First-principles data

Nb2 O8 V1 W1 (P2/m, monoclinic) by PBEsol -> calculated E_gap 0.00 eV